DFT results

r²SCAN+D3(BJ) run on FeSCl7 in P1 (remark: doubtful) finished: effective mass of electrons = 3.93 m_e
r²SCAN+D3(BJ) run on C2Cl16Si6 in P-1, no. 2, at 3 gigapascals finished: effective mass of electrons = 1.02 m_e
DFT (r2SCAN) run on ordered Mg0.5Cd0.25Hg0.25Te in I-4, no. 82, (001) plane strained biaxially by +1.5% finished: effective mass of electrons = 0.15 m_e
HLE17 run on ZrTeFI in R3m, no. 160, constrained to the ZrTeHI lattice finished: effective mass of electrons = 0.88 m_e